First-principles data

Q: What does DFT-r2SCAN give for AlCa2LiO4 [No. 121]?
A: The lowest optical phonon at the zone centre (negative if imaginary) is -86.19 cm⁻¹, the mean electronic relative permittivity is 2.932, the long-wavelength refractive index (mean over directions) is 1.712 and the birefringence (extraordinary less ordinary index) is 0.029.

Q: What does r2SCAN+SOC give for Au4LuSn [No. 191]?
A: The density of states within about 0.2 eV of the Fermi level is 0.383 states/eV per atom.

Task: estimate the DFT-PBEsol result for CsLuSe2 [No. 194] (with the lattice vectors of CsLuS2).
Answer: static permittivity 12

Task: estimate the DFT-r2SCAN result for HfPt2Au [I4/mmm].
Answer: density of states within about 0.2 eV of the Fermi level 0.276 states/eV per atom and mean Fermi velocity 7.136 10⁵ m/s

Q: What does v2-sregTM give for L12 Pt3Ag [Pm-3m]?
A: The calculated band gap is 0.0 eV.

Q: What does DFT (LDA) give for NbNiPdTa [No. 99]?
A: The volume is 15 Å³/atom.

Task: estimate the MEAM (force field) result for Co7Al [Fm-3m] (-1.5% uniaxial strain along [001]) (remark: without LO-TO splitting).
Answer: top optical phonon 319 cm-1

Q: What does N12 give for Cl4CsPdRb [No. 47] (remark: without LO-TO splitting)?
A: The top optical phonon is 317 cm-1.

Q: What does DFT-r2SCAN give for Ir2SrZn [No. 166]?
A: The lowest optical phonon at the zone centre (negative if imaginary) is 40.27 cm⁻¹, the resistivity from phonons at 300 K (in the basal plane) is 46.60 μΩ cm, the resistivity from phonons at 300 K (along c) is 435.6 μΩ cm, the electron-phonon coupling constant λ is 0.444 and the electrons' mean free path at 300 K is 5.225 nm.

Q: What does DFT-HSE06 give for Cu3Sn4 [C2/m] (on the lattice of Au3Sn4)?
A: The density of states within about 0.2 eV of the Fermi level is 0.426 states/eV per atom.

Task: estimate the DFT-r2SCAN result for Ca3STe2 [No. 164].
Answer: volume 29 Å³/atom

Task: estimate the DFT-PBEsol result for InGa2AlSb3As [P1].
Answer: energy of formation -0.1 eV/atom

Task: estimate the PET-OMat-S (machine-learned potential) result for Bi2GaIn2P [No. 156].
Answer: energy of formation 0.0 eV/atom

Q: What does DFT (LDA) give for CdGeLi2Se2Te2 [No. 42] (+2% equibiaxial strain in (010))?
A: The volume is 27 Å³/atom.

Task: estimate the r2SCANh result for O6Os2Sr [No. 162] (+0.5% equibiaxial strain in (0001)).
Answer: volume 14 Å³/atom

Task: estimate the DFT-r2SCAN result for rock-salt titanium carbide (-0.75% axial strain in the [001] direction).
Answer: density of states within about 0.2 eV of the Fermi level 0.127 states/eV per atom, Drude plasma energy (mean over directions) 3.807 eV, Drude plasma energy (in the basal plane) 3.813 eV, Drude plasma energy (along c) 3.795 eV, resistivity times mean free path, ρλ (mean over directions) 23.48 10⁻¹⁶ Ω m² and resistivity times mean free path, ρλ (in the basal plane) 23.44 10⁻¹⁶ Ω m²